Simulation summary

We ran DD-r²SCAN on Mo on In's site in zinc-blende InP (space group F-43m) (in its lowest form at each charge) (remark: the spin is unsure) and found that its (+1/0) thermodynamic transition level above the valence band edge is 1.14 eV, its pressure coefficient of the (+1/0) charge transition level with respect to the valence band edge is -17 meV/GPa and its linear pressure coefficient of E_CBM − ε(+1/0) is 105 meV/GPa.
We ran hybrid DFT (HSE06) on interstitial P in zinc-blende GaP (space group F-43m) (net spin 0 μB at charge +1 and 1 μB at charge 0, in a metastable form at charge +1) (remark: other motions may carry the capture; such barriers missed their lab check, and real ones can be far lower) and found that its Marcus barrier for electron capture in charge state +1 is 2.38 eV.
When C on O's site in HfO2 (space group Pca21) (on the O site with 4 Hf neighbours at a mean 2.18 Å, net spin 1 μB at charge +5 and 0 μB at charge +4) is calculated with HISS (remark: it has rearranged away from the named sites; one charge is never the lowest (negative U); an unsure charge correction; a lower structure may be missing; such values missed their lab check), the Franck–Condon energy E_FC in final charge state +5, from the ground-state geometry of initial charge state +4 is 1.71 eV, the mean number of phonons emitted (Huang–Rhys factor) on relaxing in charge state +5 from the charge +4 geometry is 37, the energy of the effective phonon mode at charge +5, 1D configuration coordinate for the +5/+4 transition is 42 meV, the Franck–Condon energy E_FC in final charge state +4, from the ground-state geometry of initial charge state +5 is 1.79 eV, the mean number of phonons emitted (Huang–Rhys factor) on relaxing in charge state +4 from the charge +5 geometry is 36 and the energy of the effective phonon mode at charge +4, 1D configuration coordinate for the +5/+4 transition is 47 meV.
We ran DFT (r2SCAN) on C at the coincidence-site interface formed by joining Cu(111) to Mo(110) (1 solute per 1.11 nm², 10:8 surface unit cell match, twist angle 5.3°, Mo strain 0.3% and -1.7%) (remark: not checked against measurements; an idealized interface, with no sites tried inside the Mo; the conductor would break within itself first) and found that its E_seg,FS (interstitial site in bulk Cu, solute on the Cu fracture surface, negative if favourable) is -0.32 eV.
We ran DFT (PBEsol) on Ge at the (11-23)[1-100] symmetric tilt grain boundary in hcp Ru (one solute atom per 0.83 nm²) (remark: only its sign in r2SCAN was checked against measurements) and found that its Rice-Wang change in work of separation per solute atom, solute at its most stable site on either fracture surface (negative if embrittling) is -1.43 eV.
We ran r²SCAN with half a core hole on an O atom (of a hydroxyl; neighbours In at 2.18 Å (which has 5 O), In at 2.30 Å (6 O), In at 2.63 Å (6 O); H at 0.978 Å; 0.98 Å from the defect) at interstitial H (charge +1; as a hydroxyl; nearest metals Zn at 2.7 Å, In at 2.7 Å, In at 2.9 Å, Zn at 3.0 Å and In at 3.2 Å) in amorphous oxide of In and Zn in the atomic ratio 2:1 (1 eV broadening, energies calibrated against the measured ZnO peak) (remark: such values missed their lab check; a learned potential made the glass) and found that its O K-edge absorption onset at a cross section of 0.25 Mb is 533.16 eV, its E_centroid (O K-edge XAS, 528–548 eV) is 539.37 eV, its position of the 1st of 2 absorption peaks at the O K edge is 534.7 eV and its position of the 2nd of 2 oxygen K-edge absorption peaks is 539.3 eV.
When gaseous Cr(C6H6)⁺ (sextet, cation of: (benzene)chromium) is calculated with ωB97X-D3(BJ), the Cr–C distance (center to ligand) is 2.584 Å.
When BCl₃ on GaN(10-10) capped by one F per surface Ga and one H per surface N (coverage 1.01 per nm², reacted: split into BFCl2 (with F from the surface, unbound) and Cl (on Ga), 1 B-Cl bond opened) is calculated with RPBE-D3//r²SCAN+rVV10 (remark: not checked against measurements; other products may be lower), the adsorption energy with surface reaction, referenced to the gas-phase molecule (exothermic negative) is -1.22 eV.
We ran optB88-vdW//rev-vdW-DF2 on the reaction SiH2Cl2* → SiHCl2* + H* on Si-terminated NiSi2(111) precovered with 8.7 Cl per nm² (1.15 nm² cell) (remark: the same calculation in rev-vdW-DF2 missed its lab check on clean surfaces' barriers; the surface itself rearranges; an adsorbed state may be short-lived) and found that its reverse activation energy relative to the separately adsorbed products is 1.06 eV.
When initially bare Si0.5Ge0.5(100), with buckled dimers (p(2×2)), after adsorbing 3.3 H per nm² (1.23 nm² cell) is calculated with RPBE//r²SCAN+rVV10 (remark: one random arrangement of the alloy; r2SCAN+rVV10 missed its lab check on level shifts), the modification-induced vacuum level shift, measured against the potential deep inside the slab is -0.08 eV.
When cubic SrTiO₃ (Pm-3m) with Cl/(Cl+O) = 1.23% (6.2×10²⁰ cm⁻³) (periodic neutral impurities, r2SCAN lattice of the undoped host, spin-orbit coupling neglected) is calculated with LAK on r²SCAN geometries (remark: not checked against measurements; forms that distort the whole host were lower), the free-electron-to-donor ratio n/N_D is 1.
When the (Hᵢ–Mg_Al) defect complex in θ-Al₂O₃ (space group C2/m) (charge -1, spin 1/2, on the Al site with 6 O at a mean 1.93 Å, about C1 symmetry, nucleus: O with 1 H at 1.43 Å, 2 Al at 1.75 to 1.87 Å and 1 Mg at 2.06 Å, 1.43 Å from the atom with the most spin) is calculated with r²SCAN on HSE06 geometries (remark: this charge is never the stable one; in a test radical the isotropic part was over 25% off the all-electron value), the ¹⁷O isotropic hyperfine coupling constant is -181 MHz and the ¹⁷O anisotropic HFCC A_aniso (A∥ = A_iso + 2A_aniso) is -35.3 MHz.
When an atomic B adsorbate on the (111)-oriented surface of Cu (space group Fm-3m) (unreconstructed vicinal (557) surface, close-packed A-type steps (square microfacet), terrace width 12.4 Å, one B per 7.6 Å of step edge, adsorbed mid-terrace and bonded to 4 terrace Cu) is calculated with DFT (PBEsol) (remark: not checked against measurements), the ΔE vs. lowest-energy terrace site is 0.00 eV.
When aqueous-phase scission of the silicon–oxygen bond in Si(OH)₃-OSiH₃ (a molecular model for SiO₂) by the HF₂⁻ ion (1 M etchant, 6 more waters treated explicitly, associative channel) is calculated with r²SCAN-D4/SMD//B3LYP-D4 (remark: this method missed its lab check), the Gibbs free energy of association of the separated reactants into the reactant complex at 25 °C is 3.2 kJ/mol, the free energy of the Si–F bond-forming transition state TS1 relative to the isolated reactants at 25 °C is 45.8 kJ/mol, the Gibbs free energy change for forming the intermediate adduct from the separated reactants at 25 °C is 24.9 kJ/mol, the free energy of the second transition state (Si–O bond breaking and hydrogen transfer) with respect to the isolated reactants at 25 °C is 45.3 kJ/mol and the product-complex free energy at 25 °C, referenced to the free reactants is 7.1 kJ/mol.
When one H2 molecule in amorphous MgAl2O4 (at one cell's bottleneck, in a ring of 2 Al, 2 Mg and 4 O atoms, centred 1.86 Å from the nearest atom of the undisturbed glass, closest contact H to O 1.84 Å) is calculated with transition-state theory on r²SCAN+rVV10 (remark: not checked against measurements; a learned potential made the glass; uncertain by an order of magnitude or more; a real film may be far more permeable), the log10 permeability coefficient (mol m⁻¹ s⁻¹ Pa⁻¹) for that cell at 25 °C, dilute gas is -41.7, the log10 permeability coefficient (mol m⁻¹ s⁻¹ Pa⁻¹) for that cell at 200 °C, dilute gas is -31.3 and the log10 permeability coefficient (mol m⁻¹ s⁻¹ Pa⁻¹) for that cell at 400 °C, dilute gas is -26.1.
We ran r²SCAN ΔSCF on an In atom (with a share of the trapped electrons; neighbours O at 2.05, 2.23, 2.31 and 2.41 Å; nearest metal In at 2.70 Å; 3.71 Å from the defect) at interstitial H (charge -1; as a hydroxyl; nearest metals Ga at 2.3 Å, Ga at 2.6 Å, In at 2.6 Å, In at 2.9 Å and Ga at 3.1 Å) in amorphous oxide of In and Ga in the atomic ratio 1:1 (remark: not checked against measurements; a learned potential made the glass; metals trap two of the electrons, and in HSE06 such forms are almost never as stable as charge +1; includes a lasting rearrangement of the glass; without the cell's charged background, about 0.2 eV higher per unit of positive charge) and found that its In 3d BE shift vs. mean In BE of the defect-free film is -0.28 eV.